PET-OMat-S (machine-learned potential) run on Y2Sc5InN8 (yttrium scandium indium nitride) in C222 finished: enthalpy of formation = -1.59 eV per atom